Calculated properties

Within r2SCAN, YZnSn [P-6m2] is found to have an energy of formation of -0.6 eV/atom.
As measured, CoSi (P213) has a formation enthalpy of -100.4 kJ/mol (298 K). Within the RPA on formation and cohesion (on PBEsol's orbitals), B20 CoSi (remark: from ferromagnetic hcp Co) is found to have a formation energy by the RPA of -0.49 eV per atom.